Formula	Space group	System	Method	Net spin moment of the cell [μB]	Largest spin moment on one atom [μB]	Interaction energy of the pair (negative for attraction) [eV]
Al5 Ca4 Ni1 O13	P1, #1	dopants close together	PBEsol	6	1.823	-0.182